With r2SCAN+rVV10 with HSE06 band edges, we obtain for monoclinic LaTaO$_4$(100) covered by cubic SrF$_2$(110) an E$_v$(film) - E$_v$(substrate) of -2.78 eV and an E$_c$(film) - E$_c$(substrate) of 1.30 eV.
With r2SCAN+rVV10 with HSE06 band edges, we obtain for triclinic Ca$_2$V$_2$O$_7$(100) covered by tetragonal HgI$_2$(001) an E$_v$(film) - E$_v$(substrate) of 1.67 eV and an E$_c$(film) - E$_c$(substrate) of -1.07 eV.
Calculations on orthorhombic PdS$_2$(001) covered by tetragonal BiOI(001) with r2SCAN+rVV10 with HSE06 band edges yield an E$_v$(film) - E$_v$(substrate) of -1.60 eV and an E$_c$(film) - E$_c$(substrate) of -0.494 eV.
With r2SCAN+rVV10 with HSE06 band edges, we obtain for cubic RbBr(100) covered by monoclinic HfZrO$_4$(001) [ferroelectric hafnia (100)] an E$_v$(film) - E$_v$(substrate) of -0.579 eV and an E$_c$(film) - E$_c$(substrate) of -0.220 eV.
With r2SCAN+rVV10 with HSE06 band edges, we obtain for tetragonal Rb$_2$CaH$_4$(001) covered by tetragonal PrOBr(001) (remark: 4f levels left out) an E$_v$(film) - E$_v$(substrate) of -2.66 eV and an E$_c$(film) - E$_c$(substrate) of -1.70 eV.
With r2SCAN+rVV10 with HSE06 band edges, we obtain for cubic LaAlO$_3$(110) covered by cubic CsH(110) an E$_v$(film) - E$_v$(substrate) of 1.20 eV and an E$_c$(film) - E$_c$(substrate) of -0.451 eV.
Calculations on cubic InAs(110) covered by cubic NaBr(110), fit 3 with r2SCAN+rVV10 with HSE06 band edges yield an E$_v$(film) - E$_v$(substrate) of -2.74 eV and an E$_c$(film) - E$_c$(substrate) of 2.30 eV.
With r2SCAN+rVV10 with HSE06 band edges, we obtain for Pm-3m CsCl(100) on I4mm Pb2ZrTiO6(110) [perovskite (100)] an E$_v$(film) - E$_v$(substrate) of -2.57 eV.
Calculations on cubic HfO$_2$(110) covered by cubic SrO(100), fit 3 with r2SCAN+rVV10 with HSE06 band edges yield an E$_v$(film) - E$_v$(substrate) of -0.530 eV and an E$_c$(film) - E$_c$(substrate) of -1.19 eV.
Calculations on Nowotny–Juza LiZnN(100) covered by rhombohedral Al$_2$O$_3$(01$\bar{1}$2), fit 2 with r2SCAN+rVV10 with HSE06 band edges yield an E$_v$(film) - E$_v$(substrate) of -2.55 eV and an E$_c$(film) - E$_c$(substrate) of 3.75 eV.
With r2SCAN+rVV10 with HSE06 band edges, we obtain for orthorhombic Gd$_3$NbO$_7$(010) covered by orthorhombic CaTiO$_3$(010) (remark: 4f levels left out) an E$_v$(film) - E$_v$(substrate) of -0.510 eV and an E$_c$(film) - E$_c$(substrate) of -0.843 eV.
With r2SCAN+rVV10 with HSE06 band edges, we obtain for hexagonal Ba$_4$Ta$_2$O$_9$(0001) covered by cubic K$_2$SnCl$_6$(111) an E$_v$(film) - E$_v$(substrate) of -2.63 eV and an E$_c$(film) - E$_c$(substrate) of -4.54 eV.
Calculations on orthorhombic ScAlN$_2$(010) [wurtzite (10-10)] covered by cubic LiCl(100) with r2SCAN+rVV10 with HSE06 band edges yield an E$_v$(film) - E$_v$(substrate) of -3.02 eV and an E$_c$(film) - E$_c$(substrate) of 0.661 eV.
Calculations on orthorhombic Si$_2$N$_2$O(110) covered by cubic Rb$_2$PbCl$_6$(100) with r2SCAN+rVV10 with HSE06 band edges yield an E$_v$(film) - E$_v$(substrate) of -1.20 eV and an E$_c$(film) - E$_c$(substrate) of -5.57 eV.
With r2SCAN+rVV10 with HSE06 band edges, we obtain for orthorhombic BaCeO$_3$(010) covered by cubic CaTe(100) an E$_v$(film) - E$_v$(substrate) of 3.13 eV and an E$_c$(film) - E$_c$(substrate) of 1.26 eV.
Calculations on orthorhombic antiperovskite Ba$_3$GeO(010) covered by B1 NaH(100) with r2SCAN+rVV10 with HSE06 band edges yield an E$_v$(film) - E$_v$(substrate) of -2.87 eV and an E$_c$(film) - E$_c$(substrate) of 1.45 eV.
Calculations on P63mc AlN(11-20) on F-43m LiZnN(110) with r2SCAN+rVV10 with HSE06 band edges yield an E$_v$(film) - E$_v$(substrate) of -1.44 eV and an E$_c$(film) - E$_c$(substrate) of 2.31 eV.
With r2SCAN+rVV10 with HSE06 band edges, we obtain for Fm-3m MgO(100) on P63/mmc BN(0001) an E$_v$(film) - E$_v$(substrate) of 0.403 eV and an E$_c$(film) - E$_c$(substrate) of 1.58 eV.
With r2SCAN+rVV10 with HSE06 band edges, we obtain for rhombohedral NaNO$_3$(0001) covered by hexagonal WSe$_2$(0001) an E$_v$(film) - E$_v$(substrate) of 2.89 eV and an E$_c$(film) - E$_c$(substrate) of -0.820 eV.
Calculations on cubic RuTe$_2$(100) covered by cubic CaTe(100) with r2SCAN+rVV10 with HSE06 band edges yield an E$_v$(film) - E$_v$(substrate) of 0.141 eV and an E$_c$(film) - E$_c$(substrate) of 1.46 eV.
With r2SCAN+rVV10 with HSE06 band edges, we obtain for orthorhombic GdScO$_3$(100) covered by cubic ZnS(110) (remark: 4f levels left out) an E$_v$(film) - E$_v$(substrate) of 1.61 eV and an E$_c$(film) - E$_c$(substrate) of -1.26 eV.
Calculations on P2/c GdTaO4(010) on I41/a SrWO4(112) with r2SCAN+rVV10 with HSE06 band edges (remark: 4f levels left out) yield an E$_v$(film) - E$_v$(substrate) of 0.256 eV and an E$_c$(film) - E$_c$(substrate) of -0.0913 eV.
With r2SCAN+rVV10 with HSE06 band edges, we obtain for Pnma BiF3(100) on F-43m InP(111)B an E$_v$(film) - E$_v$(substrate) of -3.85 eV.
Calculations on orthorhombic BaI$_2$(001) covered by cubic SrF$_2$(111) with r2SCAN+rVV10 with HSE06 band edges yield an E$_v$(film) - E$_v$(substrate) of -4.27 eV and an E$_c$(film) - E$_c$(substrate) of 0.900 eV.
With r2SCAN+rVV10 with HSE06 band edges, we obtain for tetragonal AgYTe$_2$(001) covered by cubic NaF(100) an E$_v$(film) - E$_v$(substrate) of -5.26 eV and an E$_c$(film) - E$_c$(substrate) of 2.14 eV.
With r2SCAN+rVV10 with HSE06 band edges, we obtain for orthorhombic Bi$_2$SiO$_5$(100) covered by cubic BaO(100) an E$_v$(film) - E$_v$(substrate) of 0.829 eV and an E$_c$(film) - E$_c$(substrate) of 0.318 eV.
With r2SCAN+rVV10 with HSE06 band edges, we obtain for F-43m ZnTe(110) on P-4m2 AlInAs2(100) [zincblende (110)] an E$_v$(film) - E$_v$(substrate) of -0.0311 eV and an E$_c$(film) - E$_c$(substrate) of 0.605 eV.
With r2SCAN+rVV10 with HSE06 band edges, we obtain for orthorhombic SrSnO$_3$(010) covered by orthorhombic SrHfO$_3$(010) an E$_v$(film) - E$_v$(substrate) of 0.0409 eV and an E$_c$(film) - E$_c$(substrate) of 2.21 eV.
With r2SCAN+rVV10 with HSE06 band edges, we obtain for tetragonal CuInSe$_2$(101) covered by cubic LiCl(100) an E$_v$(film) - E$_v$(substrate) of -3.05 eV and an E$_c$(film) - E$_c$(substrate) of 4.10 eV.
With r2SCAN+rVV10 with HSE06 band edges, we obtain for hexagonal K$_3$P(10$\bar{1}$0) covered by hexagonal ZnO(11$\bar{2}$0) an E$_v$(film) - E$_v$(substrate) of -2.35 eV and an E$_c$(film) - E$_c$(substrate) of -0.702 eV.
With r2SCAN+rVV10 with HSE06 band edges, we obtain for sillenite-type Bi$_{12}$GeO$_{20}$(100) covered by cubic LiCl(100) an E$_v$(film) - E$_v$(substrate) of -1.08 eV and an E$_c$(film) - E$_c$(substrate) of 3.44 eV.
With r2SCAN+rVV10 with HSE06 band edges, we obtain for tetragonal NiF$_2$(100) covered by α-CaF$_2$(110) an E$_v$(film) - E$_v$(substrate) of -0.875 eV and an E$_c$(film) - E$_c$(substrate) of 2.63 eV.